Simulation summary

At the r²SCAN level, a PtSi contact to CdSe (0001) shows an interface energy of 0.69 J/m².
At the r²SCAN level, a TaIr contact to InP (100) shows an interface energy of 0.90 J/m².
At the r²SCAN level, Ti3Ga on InAlAs2(001) shows an interface energy of -0.01 J/m².
At the r²SCAN level, ScAl3 on Si(110) shows an interface energy of 0.74 J/m².
At the r²SCAN level, a NbB contact to AlGaSb$_2$ (110) shows an interface energy of 1.25 J/m².
At the r²SCAN level, Lu on Si(110) shows an interface energy of -1.47 J/m².
According to r²SCAN, a HfGa$_3$ contact to Cd$_2$SeTe (110) has an interface energy of 0.85 J/m².
At the r²SCAN level, a RhSi contact to AlN (10$\bar{1}$0) shows an interface energy of 2.08 J/m².
At the r²SCAN level, a Nb contact to AlN (10$\bar{1}$0) shows an interface energy of 2.04 J/m².
According to r²SCAN, a W contact to CdTe (001) has an interface energy of 2.09 J/m².
According to r²SCAN, LaCu2 on ZnTe(001) has an interface energy of -0.88 J/m².
According to r²SCAN, a Dy contact to CdZnTe$_2$ (001) has an interface energy of -1.90 J/m².
At the r²SCAN level, ZrGe2 on AlGaSb2(001) shows an interface energy of 0.46 J/m².
According to r²SCAN, a PtTe$_2$ contact to AlN (000$\bar{1}$) has an interface energy of 1.95 J/m².
According to r²SCAN, a BeCu contact to 3C-SiC (110) has an interface energy of 2.44 J/m².
At the r²SCAN level, a V$_3$Pt contact to Si (110) shows an interface energy of 0.37 J/m².
According to r²SCAN, Ti2Ga3 on ZnO(000-1) has an interface energy of -1.55 J/m².
At the r²SCAN level, a Sc contact to CdZnTe$_2$ (110) shows an interface energy of -1.19 J/m².
According to r²SCAN, a Ti$_3$Cu$_4$ contact to 3C-SiC (100) has an interface energy of 0.41 J/m².
At the r²SCAN level, an YPt$_3$ contact to 3C-SiC (110) shows an interface energy of 1.40 J/m².
According to r²SCAN, a C$_{49}$-TiSi$_2$ contact to AlSb (001) has an interface energy of 1.15 J/m².
At the r²SCAN level, a Mg contact to CdS (000$\bar{1}$) shows an interface energy of -1.49 J/m².
At the r²SCAN level, ZrNi2Si2 on 3C-SiC(001) shows an interface energy of 2.37 J/m².
At the r²SCAN level, a TiSb$_2$ contact to AlN (0001) shows an interface energy of 2.01 J/m².